Calculations on the reaction tmm* → CH2C(CH)CH2* + H* on Al-terminated RuAl(100) (tmm: trimethylenemethane) with RPBE//rev-vdW-DF2 yield an activation energy from the adsorbed reactant of 1.68 eV.
With r2SCAN+rVV10//rev-vdW-DF2, we obtain for the reaction MoCl5* → MoCl4* + Cl* on Si-terminated tetragonal MoSi2(112) precovered with 19.4 Mo per nm² (1.24 nm² cell) (remark: the same calculation in rev-vdW-DF2 missed its lab check on clean surfaces' barriers; the surface itself rearranges; the layer rearranges into a lower form than its reference; an adsorbed state may be short-lived; it may split as it lands; the saddle has no imaginary mode on a rigid slab; further bonds break past the saddle) an activation energy from the adsorbed reactant of 0.26 eV.
Calculations on NH3* -> NH2* + H* on IrSi(011) with Si termination, in the b < a < c setting with rev-vdW-DF2 (remark: this method missed its lab check) yield an activation energy from the adsorbed reactant of 0.73 eV and a transition-state energy relative to the gas-phase reactant of -0.53 eV.
With RPBE//rev-vdW-DF2, we obtain for CH2OH* dissociation to HCHO* + H* at the (211) surface of rhodium an activation energy from the adsorbed reactant of 0.68 eV.
With r2SCAN+rVV10//rev-vdW-DF2, we obtain for the reaction CH2CHCHCHO* → CH2CHCHCO* + H* on Ir(211) (remark: the same calculation in rev-vdW-DF2 missed its lab check) an activation energy from the adsorbed reactant of 0.87 eV.
Calculations on OBO* dissociation to BO* + O* at the (321) surface of molybdenum with r2SCAN+rVV10//rev-vdW-DF2 (remark: the same calculation in rev-vdW-DF2 missed its lab check) yield an activation energy from the adsorbed reactant of 0.87 eV.
Calculations on ring opening of adsorbed cyclo[CCCHCHCHCH] to adsorbed CCHCHCHCHC on Si-terminated Mo3Si(110) with rev-vdW-DF2 (remark: this method missed its lab check) yield an activation energy from the adsorbed reactant of 1.45 eV.
With RPBE//rev-vdW-DF2, we obtain for the reaction CHOH* → CH* + OH* on Al-terminated Al3Ta(110) an activation energy from the adsorbed reactant of 0.04 eV.
Calculations on the reaction Al(CH3)2ClF* → Al(CH3)ClF* + CH3* on Al-terminated γ-TiAl(110) with r2SCAN+rVV10//rev-vdW-DF2 (remark: the same calculation in rev-vdW-DF2 missed its lab check; the slab's lower magnetic state isn't used) yield an activation energy from the adsorbed reactant of 0.79 eV.
With r2SCAN+rVV10//rev-vdW-DF2, we obtain for the reaction AlH3(N(CH3)3)* → AlH3* + N(CH3)3* on Al/Ni-terminated NiAl(110) precovered with 22.4 Ni per nm² (cell cross-section 0.94 nm^2) (remark: the same calculation in rev-vdW-DF2 missed its lab check on clean surfaces' barriers; a bond is so stretched that an adsorbate may be little more than its pieces; may include the slab's own magnetism; an adsorbed state may be short-lived; it may split as it lands; the barrier may be far too high, as the path may not begin at the reactant's lowest pose; only an estimate, as no saddle converged) an activation energy from the adsorbed reactant of 1.15 eV.
Calculations on the elementary step SiCl3N(C(CH3)(NCH3))(CH3)* → SiCl3* + Me-amd* on CoSi(100) with mixed Co/Si termination (Me-amd: N,N'-dimethylacetamidinate) with optB88-vdW//rev-vdW-DF2 (remark: the same calculation in rev-vdW-DF2 missed its lab check; a lower, chelated state may have been missed; DFT didn't follow the whole path) yield an activation energy from the adsorbed reactant of 0.26 eV.
Calculations on the reaction SiH3N(CH3)2* → N(CH3)2* + SiH3* on Si-terminated Mo5Si3(110) with r2SCAN+rVV10//rev-vdW-DF2 (remark: the same calculation in rev-vdW-DF2 missed its lab check; further bonds break past the saddle) yield an activation energy from the adsorbed reactant of 0.58 eV and a transition-state energy relative to the gas-phase reactant of -1.06 eV.
With optB88-vdW//rev-vdW-DF2, we obtain for cyclo[CCCH2CH2CCCH2CH]_ad → CCH2CH2CCCH2CHC_ad on the (0001) surface of Ru (remark: the same calculation in rev-vdW-DF2 missed its lab check) an activation energy from the adsorbed reactant of 0.46 eV.
With r2SCAN+rVV10//rev-vdW-DF2, we obtain for the reaction BHCl* → BH* + Cl* on Ni(111) (remark: the same calculation in rev-vdW-DF2 missed its lab check; the saddle has no imaginary mode on a rigid slab) an activation energy from the adsorbed reactant of 0.40 eV.
With r2SCAN+rVV10//rev-vdW-DF2, we obtain for the reaction Ti(N(CH3)2)2* → Ti(CH3NCH2)(N(CH3)2)* + H* on Al-terminated Al3Ti(110) (remark: the same calculation in rev-vdW-DF2 missed its lab check; may include the slab's own magnetism; the barrier may be too low, as DFT didn't follow the whole path) an activation energy from the adsorbed reactant of 0.62 eV.
Calculations on the reaction chain-C6* → CCCC* + C2* on Si-terminated PtSi(011) (axes b < a < c) (chain-C6: a chain of bare carbon atoms) with r2SCAN+rVV10//rev-vdW-DF2 (remark: the same calculation in rev-vdW-DF2 missed its lab check) yield an activation energy from the adsorbed reactant of 1.95 eV.
With rev-vdW-DF2, we obtain for dissociation of adsorbed CH3C(CH)NH into CH3C(CH)N* and H* on Si-terminated CoSi2(111) (remark: this method missed its lab check) an activation energy from the adsorbed reactant of 1.17 eV.
Calculations on SiH2Cl2(ads) → SiHCl2(ads) + H(ads) on NiSi(111) with mixed Ni/Si termination with RPBE//rev-vdW-DF2 (remark: the reactant is unbound in this method, so this means little) yield an activation energy from the adsorbed reactant of 0.28 eV.
Calculations on the reaction HCN* → CN* + H* on Si-terminated ZrSi2(021) (axes c < a < b) with r2SCAN+rVV10//rev-vdW-DF2 (remark: the same calculation in rev-vdW-DF2 missed its lab check; the surface itself rearranges) yield an activation energy from the adsorbed reactant of 1.32 eV and a transition-state energy relative to the gas-phase reactant of -0.61 eV.
Calculations on the reaction RhCl(PF3)* → RhCl* + PF3* on Si-terminated MnP-type RhSi(011) (axes b < a < c) with optB88-vdW//rev-vdW-DF2 (remark: the same calculation in rev-vdW-DF2 missed its lab check; a much lower path may exist) yield an activation energy from the adsorbed reactant of 1.41 eV.
With rev-vdW-DF2, we obtain for dissociation of adsorbed SiBrCl into SiCl* and Br* on Si-terminated C54 TiSi2(111) (remark: this method missed its lab check; the saddle has no imaginary mode on a rigid slab; the saddle is mainly another motion than the bond's breaking) an activation energy from the adsorbed reactant of 0.43 eV.
With optB88-vdW//rev-vdW-DF2, we obtain for CH3CH* dissociation to CH3C* + H* at the (111) surface of platinum (remark: the same calculation in rev-vdW-DF2 missed its lab check) an activation energy from the adsorbed reactant of 0.26 eV.
With optB88-vdW//rev-vdW-DF2, we obtain for C2H2(ads) → CHC(ads) + H(ads) on RhAl(110) with mixed Al/Rh termination (remark: the same calculation in rev-vdW-DF2 missed its lab check) an activation energy from the adsorbed reactant of 1.54 eV and a transition-state energy relative to the gas-phase reactant of -0.70 eV.
Calculations on SiH3N(CH3)2* dissociation into N(CH3)2* + SiH3* on the silicon-terminated (210) surface of TiSi (b < c < a setting) with RPBE//rev-vdW-DF2 yield an activation energy from the adsorbed reactant of 0.58 eV and a transition-state energy relative to the gas-phase reactant of 0.16 eV.
With RPBE//rev-vdW-DF2, we obtain for the RuH2(PF3)2_ads → RuH2(PF3)_ads + PF3_ads step on the Ru/Si-terminated surface of CsCl-type RuSi(110) (remark: the barrier may be too low, as DFT didn't follow the whole path) an activation energy from the adsorbed reactant of 1.04 eV.
Calculations on the CH3CH(CH2)NCHCHNCH(CH3)CH3* → CH3CH(CH3)NCHCHNC(CH2)CH3* + H* step on the Ni-terminated δ-Ni2Si(100) slab (axes b < a < c) with rev-vdW-DF2 (remark: this method missed its lab check) yield an activation energy from the adsorbed reactant of 0.68 eV.
Calculations on splitting of Ti(HBr)(NH2)Br2* into Ti(NH2)Br2* + HBr* on the mixed nitrogen/titanium-terminated TiN(100) surface with r2SCAN+rVV10//rev-vdW-DF2 (remark: the same calculation in rev-vdW-DF2 missed its lab check; freeing the products takes more than this barrier; only an estimate, as no saddle converged; a reactant or product has no intact minimum) yield an activation energy from the adsorbed reactant of 0.27 eV.
With r2SCAN+rVV10//rev-vdW-DF2, we obtain for the reaction SiBr2Cl* → SiBrCl* + Br* on Si-terminated TaSi2(10-12) (remark: the same calculation in rev-vdW-DF2 missed its lab check) an activation energy from the adsorbed reactant of 0.18 eV.
Calculations on scission of surface-bound CHCN into surface-bound CH and CN on Co(0001) with rev-vdW-DF2 (remark: this method missed its lab check) yield an activation energy from the adsorbed reactant of 0.61 eV.
With optB88-vdW//rev-vdW-DF2, we obtain for the surface reaction Al(N(CH3)2)Cl2(ads) → AlCl2(ads) + N(CH3)2(ads) on Al3Sc(111), Al/Sc-terminated (remark: the same calculation in rev-vdW-DF2 missed its lab check) an activation energy from the adsorbed reactant of 0.89 eV and a transition-state energy relative to the gas-phase reactant of -1.22 eV.